First-principles data

Compound  Space group  Case  Functional  Remark  Result
beta-trisilicon tetranitride  -  O_N-O_i complex, most stable geometry for each charge state  DD-r2SCAN  the supercell may bias an open shell's anisotropy; not checked against measurements  lowest principal value of the elastic dipole (positive if it expands the crystal) (charge 0) -0.9 eV; middle principal value of the elastic dipole (positive if it expands the crystal) (charge 0) 6.2 eV; highest principal value of the elastic dipole (positive if it expands the crystal) (charge 0) 8.6 eV
elemental silicon (Si)  -  Ga_Si-Mn_i complex, most stable geometry for each charge state  HSE06 hybrid DFT  -  lowest principal value of the elastic dipole (positive if it expands the crystal) (charge +1, Fermi level at the valence band top) 7.4 eV; middle principal value of the elastic dipole (positive if it expands the crystal) (charge +1, Fermi level at the valence band top) 7.4 eV; highest principal value of the elastic dipole (positive if it expands the crystal) (charge +1, Fermi level at the valence band top) 8.9 eV
C  Fd-3m  interstitial H next to interstitial H, in its lowest form at each charge  r2SCAN meta-GGA  -  lowest principal value of the elastic dipole (positive if it expands the crystal) (charge 0) 13.1 eV; middle principal value of the elastic dipole (positive if it expands the crystal) (charge 0) 13.1 eV; highest principal value of the elastic dipole (positive if it expands the crystal) (charge 0) 39.2 eV
4H-carborundum  -  P_C-H_i complex, most stable geometry for each charge state  r2SCAN meta-GGA  not checked against measurements  lowest principal value of the elastic dipole (positive if it expands the crystal) (charge 0) 19.4 eV; middle principal value of the elastic dipole (positive if it expands the crystal) (charge 0) 19.8 eV; highest principal value of the elastic dipole (positive if it expands the crystal) (charge 0) 22.0 eV
CuAu-I ordered In0.5Ga0.5As  No. 115  V_Ga-H_i complex, ordered alloy, lowest-energy configuration for each charge state  HSE06 hybrid DFT  not checked against measurements  lowest principal value of the elastic dipole (positive if it expands the crystal) (charge 0) -3.3 eV; middle principal value of the elastic dipole (positive if it expands the crystal) (charge 0) -0.7 eV; highest principal value of the elastic dipole (positive if it expands the crystal) (charge 0) 2.7 eV
C54 titanium disilicide  -  C_i center, at the global minimum of its migration energy profile  RPBE  a rival form or path lies close; not checked against measurements  lowest principal value of the elastic dipole (positive if it expands the crystal) -2.4 eV; middle principal value of the elastic dipole (positive if it expands the crystal) -1.0 eV; highest principal value of the elastic dipole (positive if it expands the crystal) 13.5 eV
sapphire (aluminium oxide)  -  N_i center, most stable geometry for each charge state  HSE06 hybrid DFT  the same atoms are lower as another defect; a doubtful state; not checked against measurements  lowest principal value of the elastic dipole (positive if it expands the crystal) (charge -3, Fermi level at the valence band top) 8.4 eV; middle principal value of the elastic dipole (positive if it expands the crystal) (charge -3, Fermi level at the valence band top) 38.7 eV; highest principal value of the elastic dipole (positive if it expands the crystal) (charge -3, Fermi level at the valence band top) 42.9 eV
C11b moly disilicide  -  Si_Mo center  DFT (PBEsol)  not checked against measurements  lowest principal value of the elastic dipole (positive if it expands the crystal) -2.3 eV; middle principal value of the elastic dipole (positive if it expands the crystal) 5.7 eV; highest principal value of the elastic dipole (positive if it expands the crystal) 10.7 eV
MnP-type NiSi  Pnma  Ga on Ni's site next to a vacancy of Ni, in the lowest form on its migration path  RPBE  a rival form or path lies close; not checked against measurements  lowest principal value of the elastic dipole (positive if it expands the crystal) 0.1 eV; middle principal value of the elastic dipole (positive if it expands the crystal) 2.2 eV; highest principal value of the elastic dipole (positive if it expands the crystal) 5.8 eV
gallium(III) nitride (GaN)  -  F_N-O_N complex, most stable geometry for each charge state  r2SCAN meta-GGA  not checked against measurements  lowest principal value of the elastic dipole (positive if it expands the crystal) (charge +1, Fermi level at the valence band top) -2.7 eV; middle principal value of the elastic dipole (positive if it expands the crystal) (charge +1, Fermi level at the valence band top) 9.3 eV; highest principal value of the elastic dipole (positive if it expands the crystal) (charge +1, Fermi level at the valence band top) 15.8 eV
hafnium orthosilicate (HfSiO4)  No. 141  W_i center, at the global minimum of its migration energy profile  r2SCAN meta-GGA  the supercell may bias an open shell's anisotropy; not checked against measurements  lowest principal value of the elastic dipole (positive if it expands the crystal) (charge +2, Fermi level at the valence band top) 14.1 eV; middle principal value of the elastic dipole (positive if it expands the crystal) (charge +2, Fermi level at the valence band top) 14.8 eV; highest principal value of the elastic dipole (positive if it expands the crystal) (charge +2, Fermi level at the valence band top) 27.9 eV
A-type lanthanum(III) oxide  -  Si_La-V_La complex, most stable geometry for each charge state  r2SCAN meta-GGA  not checked against measurements  lowest principal value of the elastic dipole (positive if it expands the crystal) (charge -2, Fermi level at the valence band top) -11.4 eV; middle principal value of the elastic dipole (positive if it expands the crystal) (charge -2, Fermi level at the valence band top) -6.3 eV; highest principal value of the elastic dipole (positive if it expands the crystal) (charge -2, Fermi level at the valence band top) -0.1 eV
zirconium orthosilicate (ZrSiO4)  No. 141  V_O-V_Si complex, most stable geometry for each charge state  HSE06 hybrid DFT  not checked against measurements  lowest principal value of the elastic dipole (positive if it expands the crystal) (charge -2, Fermi level at the valence band top) 4.9 eV; middle principal value of the elastic dipole (positive if it expands the crystal) (charge -2, Fermi level at the valence band top) 7.8 eV; highest principal value of the elastic dipole (positive if it expands the crystal) (charge -2, Fermi level at the valence band top) 16.8 eV
aluminium arsenide (AlAs)  -  H_i-H_i complex, most stable geometry for each charge state  HSE06 hybrid DFT  not checked against measurements  lowest principal value of the elastic dipole (positive if it expands the crystal) (charge 0) 1.6 eV; middle principal value of the elastic dipole (positive if it expands the crystal) (charge 0) 2.5 eV; highest principal value of the elastic dipole (positive if it expands the crystal) (charge 0) 2.5 eV
monoclinic zirconium oxide  -  Cl_O-V_Zr complex, most stable geometry for each charge state  r2SCAN meta-GGA  not checked against measurements  lowest principal value of the elastic dipole (positive if it expands the crystal) (charge -1, Fermi level at the valence band top) -2.4 eV; middle principal value of the elastic dipole (positive if it expands the crystal) (charge -1, Fermi level at the valence band top) 3.2 eV; highest principal value of the elastic dipole (positive if it expands the crystal) (charge -1, Fermi level at the valence band top) 7.0 eV
β-Ga2O3  C2/m  B on Ga's site next to a vacancy of Ga, in the lowest form on its migration path  HSE06 hybrid DFT  a rival form or path lies close; not checked against measurements  lowest principal value of the elastic dipole (positive if it expands the crystal) (charge -3, Fermi level at the valence band top) -6.5 eV; middle principal value of the elastic dipole (positive if it expands the crystal) (charge -3, Fermi level at the valence band top) 1.1 eV; highest principal value of the elastic dipole (positive if it expands the crystal) (charge -3, Fermi level at the valence band top) 12.0 eV
rutile germanium oxide  No. 136  W_Ge center, most stable geometry for each charge state  r2SCAN meta-GGA  the supercell may bias an open shell's anisotropy; not checked against measurements  lowest principal value of the elastic dipole (positive if it expands the crystal) (charge +1, Fermi level at the valence band top) 7.0 eV; middle principal value of the elastic dipole (positive if it expands the crystal) (charge +1, Fermi level at the valence band top) 8.2 eV; highest principal value of the elastic dipole (positive if it expands the crystal) (charge +1, Fermi level at the valence band top) 16.3 eV
ruthenium metal (Ru)  -  Mg_Ru-V_Ru complex, at the global minimum of its migration energy profile  r2SCAN meta-GGA  a rival form or path lies close; the same calculation in PBEsol missed its lab check  lowest principal value of the elastic dipole (positive if it expands the crystal) -4.7 eV; middle principal value of the elastic dipole (positive if it expands the crystal) -3.7 eV; highest principal value of the elastic dipole (positive if it expands the crystal) 0.4 eV
monoclinic hafnium dioxide  -  N_O-Cu_i complex, most stable geometry for each charge state  DD-r2SCAN  not checked against measurements  lowest principal value of the elastic dipole (positive if it expands the crystal) (charge +2, Fermi level at the valence band top) 1.9 eV; middle principal value of the elastic dipole (positive if it expands the crystal) (charge +2, Fermi level at the valence band top) 9.6 eV; highest principal value of the elastic dipole (positive if it expands the crystal) (charge +2, Fermi level at the valence band top) 15.2 eV
CaF2-type cobalt disilicide  -  In_Co-V_Co complex, at the global minimum of its migration energy profile  DFT (PBEsol)  not checked against measurements  lowest principal value of the elastic dipole (positive if it expands the crystal) 11.7 eV; middle principal value of the elastic dipole (positive if it expands the crystal) 15.7 eV; highest principal value of the elastic dipole (positive if it expands the crystal) 15.7 eV
cubic scandium(III) oxide  -  V_Sc-H_i complex, most stable geometry for each charge state  r2SCAN meta-GGA  the pair may not be bound; not checked against measurements  lowest principal value of the elastic dipole (positive if it expands the crystal) (charge -4, Fermi level at the valence band top) 15.7 eV; middle principal value of the elastic dipole (positive if it expands the crystal) (charge -4, Fermi level at the valence band top) 15.7 eV; highest principal value of the elastic dipole (positive if it expands the crystal) (charge -4, Fermi level at the valence band top) 22.0 eV
magnesia (MgO)  -  V_Mg center, most stable geometry for each charge state  DD-r2SCAN  the supercell may bias an open shell's anisotropy; not checked against measurements  lowest principal value of the elastic dipole (positive if it expands the crystal) (charge -1, Fermi level at the valence band top) 2.1 eV; middle principal value of the elastic dipole (positive if it expands the crystal) (charge -1, Fermi level at the valence band top) 4.2 eV; highest principal value of the elastic dipole (positive if it expands the crystal) (charge -1, Fermi level at the valence band top) 4.2 eV
alpha-quartz SiO2  P3221  F on O's site next to F on O's site, in its lowest form at each charge  DD-r2SCAN  not checked against measurements  lowest principal value of the elastic dipole (positive if it expands the crystal) (charge 0) -3.3 eV; middle principal value of the elastic dipole (positive if it expands the crystal) (charge 0) 0.9 eV; highest principal value of the elastic dipole (positive if it expands the crystal) (charge 0) 8.8 eV
zinc-blende SiGe  F-43m  P on Ge's site next to a vacancy of Si, an ordered alloy, in its lowest form at each charge  r2SCAN meta-GGA  not checked against measurements  lowest principal value of the elastic dipole (positive if it expands the crystal) (charge +1, Fermi level at the valence band top) -13.4 eV; middle principal value of the elastic dipole (positive if it expands the crystal) (charge +1, Fermi level at the valence band top) -13.4 eV; highest principal value of the elastic dipole (positive if it expands the crystal) (charge +1, Fermi level at the valence band top) 5.2 eV